With r2SCAN+rVV10, we obtain for KAc3GeTe3 (I4132) a crystal density of 6.43 g/cm^3, an energy above the convex hull of competing phases of 11 meV atom⁻¹ and a cohesive energy (E$_{coh}$) of 4.59 eV per atom.
Calculations on orthorhombic Zr$_{8}$Ga$_{3}$Ge$_{11}$BiTe (Amm2) with r²SCAN yield a crystal density of 7.51 g/cm^3, an energy above the convex hull of competing phases of 30 meV atom⁻¹, a cohesive energy (E$_{coh}$) of 4.85 eV per atom and a DOS(E$_{F}$) of 0.31 per eV per atom.
With r²SCAN, we obtain for Sc7Pd39BeAlSn8 (Imm2) a crystal density of 9.53 g/cm^3, an energy above the convex hull of competing phases of 35 meV atom⁻¹, a cohesive energy (E$_{coh}$) of 4.64 eV per atom and a DOS(E$_{F}$) of 0.21 per eV per atom.
Calculations on tetragonal HfZr$_{2}$Si$_{2}$ (P4/mbm) with r²SCAN yield a crystal density of 7.50 g/cm^3, an energy above the convex hull of competing phases of -9 meV atom⁻¹, a cohesive energy (E$_{coh}$) of 6.33 eV per atom and a DOS(E$_{F}$) of 0.72 per eV per atom.
With r²SCAN, we obtain for WMoO6 (Pc) a crystal density of 5.91 g/cm^3, an energy above the convex hull of competing phases of 4 meV atom⁻¹ and a cohesive energy (E$_{coh}$) of 6.02 eV per atom.
Calculations on hexagonal Na$_{3}$NiAg$_{2}$Sn$_{3}$ (P-62m) with r²SCAN yield a crystal density of 5.94 g/cm^3, an energy above the convex hull of competing phases of 64 meV atom⁻¹, a cohesive energy (E$_{coh}$) of 2.72 eV per atom and a DOS(E$_{F}$) of 0.22 per eV per atom.
With r²SCAN, we obtain for Cs2PbW3O12 (P4332) a crystal density of 7.04 g/cm^3, an energy above the convex hull of competing phases of 13 meV atom⁻¹ and a cohesive energy (E$_{coh}$) of 5.61 eV per atom.
Calculations on tetragonal RaHgSe (P4/nmm) with r2SCAN+rVV10 yield a crystal density of 8.10 g/cm^3 and a cohesive energy (E$_{coh}$) of 3.09 eV per atom.